Calculated properties

ωB97X-D3(BJ) gives the gas-phase insertion CuI + SiCl2 → Cu(SiCl2I) a reaction entropy at 298 K and 1 bar of -149.7 J/(mol K) and a zero-point contribution to the reaction enthalpy of 5.2 kJ/mol. HSE06 hybrid DFT predicts that substitutional F at the O site in a-InGaZnO with In:Ga:Zn = 3:1:1 (on a host O site, original nearest neighbours Zn (2.00 Å), Zn (2.06 Å), In (2.12 Å) and In (2.21 Å)) (remark: a learned potential made the glass; not checked against measurements; one site in one model) has a Fermi level, counted upwards from the conduction band minimum, at which the ion takes two electrons and parts into a neutral O vacancy and a distant ion (charge +1) of 0.90 eV. harmonic transition-state theory on optB88-vdW//rev-vdW-DF2 predicts that the reaction Ru(Me-amd)2(CO)2* → Ru(CH3NC(CH3)NCH2)(Me-amd)(CO)2* + H* on Ru(0001) precovered with 4.4 C2H5 per nm² (1.59 nm² cell, Me-amd: N,N'-dimethylacetamidinate) (remark: the same calculation in rev-vdW-DF2 missed its lab check on clean surfaces' barriers; the layer rearranges into a higher form than its reference, and a lower one may exist; the search may have missed a lower arrangement of the layer; may be too fast, as any rise to the separated fragments isn't counted) has a log10 of the forward rate constant in s⁻¹ (200 °C) of 8.1, a log10 of the forward rate constant in s⁻¹ (300 °C) of 9.0, a log10 of the forward rate constant in s⁻¹ (400 °C) of 9.7 and a log10 of the reaction probability per collision from the gas (300 °C, if the layer doesn't block it) of 0.0. DFT (PBEsol) predicts that the band of the Ga-O stretch of O bonded to Ga and Si (mixed with the Si-O stretch of O bonded to Ga and Si; symmetric Si-C stretch of CH3 bonded to Si; one mode per cell) at the reacting site after the step O-H* + SiMe3(NMe2) → O-SiMe3* + HNMe2 on amorphous InGaZnO$_{4}$ surface with 6.9 OH groups per nm² (in-plane cell area of 1.2 nm²) (remark: not checked against measurements; one small patch, and a learned potential made the glass; the product may have lower forms) has an infrared intensity (per cell, field normal to the surface) of 7.0 km/mol.